Calculated properties

* Zn₅Ni₅CaSr in Cmm2, under uniaxial strain of +3% in the [100] direction, other dimensions fixed: MACE-MPA-0 (machine-learned potential) E_strain 4.776 meV atom⁻¹, uniaxial stress σ (positive in tension) 3.039 GPa
* Bi₄P₂Te₅Se in P3m1, (10-10) biaxial strain, ε = +1%: MACE-MPA-0 (machine-learned potential) E_strain 0.404 meV atom⁻¹, mean in-plane normal stress in the tension-positive convention 0.409 GPa
* YSc4InN6 in Amm2, +1.2% biaxial strain in the (001) plane: MACE-MPA-0 (machine-learned potential) E_strain 2.375 meV atom⁻¹, mean in-plane normal stress in the tension-positive convention 2.184 GPa
* collinsite (MgCa₂H₄P₂O₁₀), (001) biaxial strain, ε = -2%: PBEsol E_strain 5.406 meV atom⁻¹, mean in-plane normal stress in the tension-positive convention -4.204 GPa
* GaIn₂N₃ in P3m1, +1.5% shear, axes [1-100] and [0001]: PET-MAD-S 1.6 (machine-learned potential) E_strain 0.564 meV atom⁻¹, shearing stress (τ) 0.832 GPa
* AlZr₂Ti in R-3m, +0.8% axial strain in the [11-20] direction: EAM (force field) E_strain 0.197 meV atom⁻¹, uniaxial stress σ (positive in tension) 0.391 GPa
* stishovite (SiO₂), +2.25% shear, axes [110] and [001]: non-SCC DFTB (tight binding) E_strain 3.330 meV atom⁻¹, shearing stress (τ) 6.340 GPa
* Hf₂Ba₂P₃Cl₃ in P-6m2, -4.5% biaxial strain parallel to (0001), zero out-of-plane strain: PBEsol (remark: doubtful) E_strain 31.63 meV atom⁻¹
* orthorhombic LaScO3 in Pnma, +4.5% uniaxial strain along [100], other dimensions held: PBEsol E_strain 19.94 meV atom⁻¹, uniaxial stress σ (positive in tension) 10.54 GPa
* Nb₂Se₃ in P2₁/m, (001) biaxial strain, ε = -1%: SevenNet-0 (machine-learned potential) E_strain 1.500 meV atom⁻¹, mean in-plane normal stress in the tension-positive convention -1.179 GPa
* Ca2MgZn3O6 in R3, -3% biaxial strain in the (0001) plane: rigid-ion Morse (force field) E_strain 9.162 meV atom⁻¹, mean in-plane normal stress in the tension-positive convention -3.799 GPa
* Ti3CN2 in Immm, -0.8% biaxial strain in the (001) plane: GFN1-xTB (tight binding) E_strain 1.541 meV atom⁻¹, mean in-plane normal stress in the tension-positive convention -3.559 GPa
* β-GeBr₄, +4.5% biaxial strain parallel to (001), zero out-of-plane strain: rev-vdW-DF2 E_strain 5.586 meV atom⁻¹, mean in-plane normal stress in the tension-positive convention 0.490 GPa
* tausonite (TiSrO₃), (111) biaxial strain, ε = -0.75%: rigid-ion Morse (force field) E_strain 1.637 meV atom⁻¹, mean in-plane normal stress in the tension-positive convention -2.935 GPa
* zeta′-GaAg₂, +1% biaxial strain parallel to (0001), zero out-of-plane strain: PET-OMat-S (machine-learned potential) E_strain 1.984 meV atom⁻¹, mean in-plane normal stress in the tension-positive convention 1.792 GPa
* CdSb in Pbca, (010) biaxial strain, ε = -3%: PBE (remark: doubtful) E_strain 10.93 meV atom⁻¹